## Ba2Mg6Si3 (P-62m)
r2SCAN meta-GGA results
colour CIELAB (L*): 77
colour CIELAB (a*): -7
colour CIELAB (b*): 2
colour CIELAB (C*): 8

## ZrTi5Co6 (Cmmm)
r2SCAN meta-GGA results
site moments (Zr): -0.17 μB

## Sr2Ag3AuAl4 (P-4m2)
r2SCAN meta-GGA results
interband ε2 (3 eV): 4.7
interband ε2 (5 eV): 4.6

## HfIr2 (I41/amd)
r2SCAN meta-GGA results
states at Fermi level with spin-orbit coupling: 0.64 per eV per atom
cohesive energy with spin-orbit coupling: 7.18 eV/atom